Within PBE0-D3(BJ)/SMD//B3LYP-D4, the reaction of Si(OH)₃(OAs(OH)₂) with H₂O in water to yield As(OH)₃ and Si(OH)₄ (undissociated species, c = 1 mol/L, pure H2O as implicit solvent only) (remark: checked against only a few measurements) is found to have a ΔG at 25 °C of -7.9 kJ mol⁻¹.
the aqueous-phase reaction between HF and Si(OH)₃(SiH₂OH) forming SiH₂F(OH) and SiH(OH)₃ (undissociated species, c = 1 mol/L, pure H2O as implicit solvent only) was studied in ωB97M-V/C-PCM//B3LYP-D4 (remark: checked against only a few measurements), where its ΔG at 25 °C equals -169.9 kJ mol⁻¹.